Within r²SCAN with semicore states, an O atom (bonded to 3 In at 2.05 to 2.12 Å) in amorphous In-Ga-Zn oxide (In:Ga:Zn = 3:2:1) (defect-free, quenched sample 4) (remark: such values missed their lab check; a learned potential made the glass) is found to have a quadrupole coupling C_Q of ¹⁷O of 5.37 MHz.
An O atom (bonded to 4 Zn; 3.77 Å from the defect) at interstitial H (charge -1; as a hydroxyl; nearest metals Zn at 2.4 Å, Ga at 2.4 Å, Zn at 2.5 Å, Zn at 2.7 Å and Zn at 2.7 Å) in amorphous oxide of Ga and Zn in the atomic ratio 1:5 was studied in DFT (r2SCAN) (remark: such values missed their lab check; a learned potential made the glass; metals trap two of the electrons, and in HSE06 such forms are almost never as stable as charge +1; includes a lasting rearrangement of the glass), where its quadrupole coupling C_Q of ¹⁷O equals 2.27 MHz and its field-gradient asymmetry η equals 0.30.
Within r²SCAN+rVV10, the removal of one surface atom as PO(g) on initially bare InP(110), after adsorbing 0.7 O per nm² (1.47 nm² cell) (remark: not checked against measurements; an upper bound; this coverage is unstable against its neighbours, or a lower structure was missed) is found to have a removal energy (at the easiest site found, with any ligands taken from the surface) of 3.34 eV.
the dissociation of adsorbed N$_{2}$H$_{4}$ into adsorbed NH$_{2}$NH and H on F-precovered Ru(0001) (11.8 F atoms per nm²) (in-plane cell area 1.02 nm²) was studied in optB88-vdW//rev-vdW-DF2 (remark: the same calculation in rev-vdW-DF2 missed its lab check on clean surfaces' barriers; the barrier may be too high, as the path starts above the reactants' lowest state; any barrier to entering the layer is left out), where its energy of the transition state relative to the gas-phase reactant equals -0.68 eV.